Simulation summary

Calculations on TlLuTe2 in R-3m with PBE (remark: without LO-TO splitting) yield a highest-frequency Γ mode without LO–TO splitting of 133 cm-1.
Calculations on BC2N in P222_1 (-1.6% biaxial strain in the (010) plane) with PBE (remark: without LO-TO splitting) yield a highest-frequency Γ mode without LO–TO splitting of 1256 cm-1.
With MACE-MPA-0 (machine-learned potential), we obtain for Pb2ZrTiO6 in Imm2 (remark: without LO-TO splitting) a highest-frequency Γ mode without LO–TO splitting of 759 cm-1.
Calculations on ZrTaWSi6 in P2 with PET-OMAD-S (machine-learned potential) (remark: without LO-TO splitting) yield a highest-frequency Γ mode without LO–TO splitting of 397 cm-1.